Computed values

We ran optB88-vdW//rev-vdW-DF2 on MoCl2(ads) → MoCl(ads) + Cl(ads) on Si-terminated Mo5Si3(110) (remark: the same calculation in rev-vdW-DF2 missed its lab check; the barrier may be too low, as DFT didn't follow the whole path) and found that its E_TS − E_IS, with the adsorbed reactant as initial state is 1.19 eV.
When AlH(CH3)2* → AlH(CH3)* + CH3* on Al/Ru-terminated RuAl(110) is calculated with r²SCAN+rVV10//rev-vdW-DF2 (remark: the same calculation in rev-vdW-DF2 missed its lab check; it probably has a faster way to split; the saddle is mainly another motion than the bond's breaking; the slab's lower magnetic state isn't used), the E_TS − E_IS, with the adsorbed reactant as initial state is 0.07 eV and the saddle-point energy with respect to the gaseous reactant is -3.13 eV.
When NO adsorbed on Mo(110) precovered with 2.3 acac per nm² (1.75 nm² cell, acac: acetylacetonate) is calculated with rev-vdW-DF2 (remark: this method missed its lab check on clean surfaces; the layer has a lower arrangement that the search missed; the clean surface's cell may differ in width), the adsorption energy relative to that on the clean surface (positive = destabilized) is 0.19 eV.
When gaseous Ta(OMe)3 (name: trimethoxotantalum) is calculated with G0W0@ωB97X-D3(BJ)//ωB97X-D3(BJ) (remark: not checked against measurements), the electron binding energy of occupied level 1, numbered downward from the highest with degenerate levels taken together is 5.6 eV, the electron binding energy of occupied level 2, numbered downward from the highest with degenerate levels taken together is 10.8 eV, the electron binding energy of occupied level 3, numbered downward from the highest with degenerate levels taken together is 11.4 eV, the electron binding energy of occupied level 4, numbered downward from the highest with degenerate levels taken together is 15.5 eV, the electron binding energy of occupied level 5, numbered downward from the highest with degenerate levels taken together is 15.6 eV and the electron binding energy of occupied level 6, numbered downward from the highest with degenerate levels taken together is 16.0 eV.
We ran G0W0@r²SCAN + r²SCAN relaxation energies on substitutional rhenium on the gallium site (Re_Ga) in CuAu-ordered Ga0.5Al0.5As (an ordered alloy) (remark: spin-orbit coupling matters here, and is left out; less sure for a partly filled d or f shell; not converged with the cell's size; not checked against measurements) and found that its E(0/+1) - E_VBM is 0.71 eV.
We ran r²SCAN on In2O3:B (Ia-3, [B] = 9.5×10²⁰ cm⁻³, 3.12% of In sites) (periodic array of neutral dopants, site beside 6 O, at the undoped r2SCAN lattice, second-lowest competing form, moved to the site beside 6 O, site symmetry 1) (remark: not checked against measurements) and found that its energy relative to the preferred form with site symmetry 1 is 0.45 eV, its mean radius R_1 of the first coordination shell of B is 2.299 angstrom, its length of the shortest bond to boron is 1.382 angstrom, its longest bond distance from B to its first coordination shell is 3.267 angstrom and its B off-center displacement is 1.13 angstrom.
When the reaction Ge-O + HCl → Ge-Cl + H-O of one molecule with one Ge-O bond in amorphous GeO2 network (at one 1.74 Å bond picked as typical, with the attacked Ge bonded to 4 O, and the leaving O to 2 Ge at an angle of 127° to the bond) is calculated with transition-state theory on r²SCAN+rVV10 (remark: not checked against measurements; a learned potential made the glass; other bonds change too; rough, as the saddle's unstable mode wasn't resolved; the attacked bond doesn't fully break; a higher saddle may lie on the way; no tunnelling or back reaction), the log10 of the frequency factor in s⁻¹ at 25 °C, zero-point term included is 9.6, the log10(k/s⁻¹) at 400 °C, with the molecule already next to the bond is 3.1, the log10 per-bond rate (s⁻¹, equilibrated with 1 bar of gas, 400 °C) is -0.3, the log10 of the frequency factor in s⁻¹ at 400 °C, zero-point term included is 10.3, the log10(k/s⁻¹) at 900 °C, with the molecule already next to the bond is 6.3 and the log10 per-bond rate (s⁻¹, equilibrated with 1 bar of gas, 900 °C) is 2.0.
When an O atom (bonded to 2 In and 1 Ga; 3.16 Å from the defect) at an O vacancy holding two H (charge +2; as one H on metal and a hydroxyl; the missing O was bonded to 2 In and 1 Ga; nearest metals In at 2.0 Å, In at 2.1 Å, Ga at 2.8 Å, Ga at 3.0 Å and Ga at 3.4 Å) in amorphous In-Ga-Zn oxide (In:Ga:Zn = 3:2:1) is calculated with HSE06 on r²SCAN geometries (remark: such values missed their lab check; a learned potential made the glass), the NQCC C_Q for ¹⁷O is 3.86 MHz.
We ran ωB97M(2) with measured sublimation enthalpies on Ni(CO)4(g) + 4 N2O(g) → Ni(s) + 4 CO2(g) + 4 N2(g) (remark: the same calculation in ωB97M-V missed its lab check) and found that its ΔH_rxn(298 K) is -11.15 eV.
We ran r²SCAN ΔSCF on r²SCAN+rVV10 geometries on an F atom (in F4Mo; bonded to Mo; F-Mo 1.82 Å) of reacted MoF6 (split into F3Mo (on N) and 3 × F (on Si)) on beta-Si3N4 (0001) (clean surface) (coverage 0.67 per nm²) (remark: its lab check passed, but had no case like this; the surface is metastable, as it has a lower form; other products may be lower; less sure, as electrons probably drifted into a level that the hole pulls down) and found that its F 1s BE (vs. E_vac of the adsorbate-free surface, one-point calibration to experiment) is 691.86 eV.
We ran transition-state theory on r²SCAN+rVV10 on the reaction Si-O + H2 → Si-H + H-O of one molecule with one Si-O bond in amorphous Si4O5N2 network (at one 1.65 Å bond picked for a low transition state and for a low product, with the attacked Si bonded to 2 O and 2 N, and the leaving O to 2 Si at an angle of 91° to the bond) (remark: not checked against measurements; a learned potential made the glass; other bonds change too; may be several orders of magnitude too high; no tunnelling or back reaction) and found that its log10(k/s⁻¹) at 25 °C, with the molecule already next to the bond is -1.1 and its log10 per-bond rate (s⁻¹, equilibrated with 1 bar of gas, 25 °C) is -17.5.
We ran ωB97M-V/SMD//B3LYP-D4 on the combined attack of H3PO4(aq) and H3O⁺(aq) that cleaves the Si–N bond in silicon nitride modeled as the cluster Si(NH2)2F-N(SiH3)2 (3 further explicit waters, etchant at 1 mol/L, its parts already together, associative path) (remark: this method missed its lab check; probably overstates the barrier, as another protonated group would leave first; ωB97M-V's Si-N barriers are far below those from measured etch rates) and found that its overall free-energy barrier ΔG‡ (25 °C, largest climb from the reactants or any earlier minimum) is 32.5 kJ/mol and its log₁₀(k_TST/s⁻¹) per bond (25 °C, [preassociated etchant] = 1 M) is 7.1.
When the gas-phase ion-pair formation e⁻ + Se(NMe2)2 → Se(NMe2)⁻ + NMe2⁺ (rearranged) + e⁻ is calculated with r²SCAN-D4//ωB97X-D3(BJ) (remark: not checked against measurements), the minimum energy thermochemically required for the reaction at 0 K is 6.20 eV.
We ran HSE06 + transition-state theory with a kT/h prefactor on a Si dangling bond (backed by three Si) near the interface of HfSiO4 on Si(001) (0.6 Å into the Si from interface 1, the upper (001) face of Si against HfSiO4, total charge 0, reaction: Si-H + H′2 → Si-H′ + HH′) (remark: one path at one site in one model; this method missed its lab check) and found that its base-10 logarithm of the zero-point-corrected forward rate in s⁻¹ at 125 °C is -7.6, its base-10 logarithm of the zero-point-corrected forward rate in s⁻¹ at 400 °C is 1.0, its log10 of the ZPE-corrected reverse rate constant in s⁻¹ at 125 °C is -7.6 and its log10 of the ZPE-corrected reverse rate constant in s⁻¹ at 400 °C is 1.0.
When Ge(100)-(2×1), with one Cl on each dimer atom, after adsorbing 6.3 O per nm² (1.28 nm² cell) is calculated with r²SCAN+rVV10 (remark: a rebuilt layer, which a real surface needn't reach), the mean net Bader charge before modification, lifted surface Ge atoms bonded to 2 added O atoms is 0.52 e and the final mean Bader charge on lifted surface Ge with 2 bonds to added O is 1.30 e.
We ran r²SCAN+rVV10 on the reaction As-Se + H2 → As-H + H-Se of one molecule with one As-Se bond in amorphous As2Se3 network (at one 2.46 Å bond picked as typical, with the attacked As bonded to 3 Se, and the leaving Se to 1 Se and 1 As at an angle of 108° to the bond, at the transition state) (remark: a learned potential made the glass; other bonds change too) and found that its magnitude of the imaginary frequency with all other glass atoms fixed is 575 cm-1, its r(As_attacked–Se_leaving) is 3.24 angstrom, its As–H attack distance (target atom to the attacking atom of the molecule) is 1.98 angstrom, its H(attacking)–H(transferred) distance is 0.84 angstrom and its distance between the leaving Se and the transferred H is 1.96 angstrom.
When a Zn atom (bonded to 5 O; to 4 O without the defect; 3.96 Å from the defect) at an O vacancy holding two H (charge +2; as one H on metal and a hydroxyl; the missing O was bonded to 1 In and 3 Zn; nearest metals In at 1.9 Å, Zn at 2.2 Å, Zn at 2.2 Å, Zn at 2.3 Å and In at 3.3 Å) in amorphous InZnO_x (In/Zn = 1/3) is calculated with r²SCAN (remark: not checked against measurements; a learned potential made the glass; without the cell's charged background, about 0.2 eV higher per unit of positive charge; with the core hole its sign may differ), the initial-state zinc 1s core-electron binding energy minus its mean value in the film without defects is -0.28 eV and the initial-state Zn 1s core-level shift (CLS) from the same atom's binding energy in the pristine structure is -0.11 eV.
When H2O* dissociation into OH* + H* on the Rh(111) surface at an acac coverage of 1.9 nm⁻² (1.57 nm² cell, acac: acetylacetonate) is calculated with rev-vdW-DF2 (remark: not checked against measurements), the ΔE_r (each adsorbed species calculated separately) is 0.22 eV.
We ran HSE06 at r²SCAN's lattice on B on Ga's site next to Mg on Ga's site in wurtzite GaN (P63mc) (charge 0, C1 symmetry, local vibrational mode: the 2nd highest of 9) and found that its harmonic vibrational wavenumber is 910 cm-1.
When oxygen in an interstitial position (O_i) in PtAl2 (Fm-3m) (most stable site, O next to 3 Al, host Pt displaced off the lattice sites, O taken from H2O with release of H2) is calculated with r²SCAN (remark: not checked against measurements; the lowest interstitial has a host atom off its site, which may take a high barrier to reach; in the undisturbed crystal it would dissolve less, bind to vacancies more strongly and perhaps move faster), the dissolution energy neglecting zero-point vibrations is 0.15 eV and the dissolution energy including zero-point vibrational energy is -0.09 eV.
We ran B3LYP-D4/C-PCM on the second intermediate in the aqueous cleavage of the Si-O bond of Si(OH)2F-OSiH3 (a cluster model of SiO2) by water (4 further explicit waters, in pure water, associative path; at this point: adduct) and found that its distance between the central Si and the leaving O is 1.765 angstrom.
We ran PBE0-D3(BJ)//ωB97X-D3(BJ) on the gas-phase dissociative electron attachment e⁻ + ScCl2(NEt2) → ScCl(NEt2) + Cl⁻ (remark: not checked against measurements) and found that its minimum energy thermochemically required for the reaction at 0 K is 1.73 eV.
We ran DD-PBE0 on HSE06 geometries on a phosphorus–phosphorus defect pair (P_In–P_In) in zinc-blende InP (charge +1, spin 1/2, about C1 symmetry, nucleus: In with 4 P at 2.54 to 2.59 Å, 6.42 Å from the atom with the most spin) (remark: this charge is never the stable one; the isotropic part lacks core polarization) and found that its ¹¹⁵In isotropic hyperfine constant is 189 MHz and its axial hyperfine parameter b for indium-115 (with A∥ = a + 2b) is 8.39 MHz.
When Ni45Al30N25 with an amorphous structure (melt-quenched, begun with parallel moments) is calculated with PBEsol (remark: its elements have begun to separate, so it may depend on the cell's size; a learned potential made the glass), the gravimetric density is 5.72 g/cc.